{"formula": "AsGa", "case": "N_As–Sn_Ga complex, charge 0, spin 1/2, about C3v symmetry, nucleus: As with 3 Ga at 2.45 to 2.46 Å and 1 Sn at 2.67 Å, 4.31 Å from the atom with the most spin, mean of 3 alike", "xc": "DD-PBE0 on HSE06 geometries", "remark": "a mean over unlike nuclei or directions", "arsenic-75 quadrupolar coupling constant C_Q [MHz]": 49.5, "Voronoi spin population of the atom [electrons]": 0.078}